r2SCAN run on yttrium magnesium palladium oxide (Y2MgPdO5) (space group P42/mmc) finished: net spin moment = 0.00 μB/atom
r2SCAN run on orthorhombic SnMgN2 finished: net spin moment = 0.00 μB/atom
r2SCAN run on cubic perovskite NbAgO3 finished: net spin moment = 0.00 μB/atom
r2SCAN run on zirconium titanium oxide (Zr2TiO6) (space group P2/c) finished: net spin moment = 0.00 μB/atom
r2SCAN run on strontium gallium silicide (Sr2Ga3Si4) (space group Ibam) finished: net spin moment = 0.00 μB/atom
HSE06 run on vanadium oxide (VO) (space group R-3m) finished: net spin moment = 0.00 μB/atom
r2SCAN+rVV10 run on copper mercury sulfide (CuHgS4) (space group P-4) finished: net spin moment = 0.00 μB/atom
r2SCAN run on CoNi4Cu (space group Pmmm) finished: net spin moment = 0.73 μB/atom
r2SCAN+rVV10 run on niobium chromium phosphide (NbCrP3) (space group P21/m) finished: net spin moment = 0.00 μB/atom
r2SCAN run on chromium germanide (CrGe4) (space group P-3m1) finished: net spin moment = 0.00 μB/atom
r2SCAN run on iron scandium oxide (FeScO3) (space group Pnma) finished: net spin moment = 0.00 μB/atom
r2SCAN+rVV10 run on Ni4Bi2S (space group P1) (remark: the magnetic order is undecided) finished: net spin moment = 0.22 μB/atom
r2SCAN run on AuGaZrO4 (space group P2/c) finished: net spin moment = 0.00 μB/atom
r2SCAN run on ordered CsGe0.25Si0.75 (space group P-43n) finished: net spin moment = 0.00 μB/atom
r2SCAN+rVV10 run on NbPTe3Se (space group Cmmm) finished: net spin moment = 0.00 μB/atom
r2SCAN+rVV10 run on gold uranium telluride (Au2UTe6) (space group I4/mmm) (remark: the magnetic order is undecided) finished: net spin moment = 0.28 μB/atom
r2SCAN run on magnesium manganese ruthenium nitride (Mg2MnRuN4) (space group P4/mmm) finished: net spin moment = 0.00 μB/atom
r2SCAN run on barium molybdenum sulfide (BaMoS3) (space group Pnma) finished: net spin moment = 0.29 μB/atom
r2SCAN+rVV10 run on gallium telluride (Ga7Te10) (space group R32) finished: net spin moment = 0.00 μB/atom
r2SCAN+rVV10 run on copper tin arsenide (CuSn3As5) (space group P21/m) finished: net spin moment = 0.00 μB/atom
r2SCAN run on Ti5Co2CuC5 (space group P4/mmm) finished: net spin moment = 0.00 μB/atom
rev-vdW-DF2 run on Nb4AuNaBr4F24 (space group P-1) finished: net spin moment = 0.00 μB/atom
r2SCAN+rVV10 run on thallium iron telluride (TlFeTe2) (space group Fdd2) finished: net spin moment = 0.00 μB/atom
SCAN run on MnCr2VTe6 (space group R-3) finished: net spin moment = 1.21 μB/atom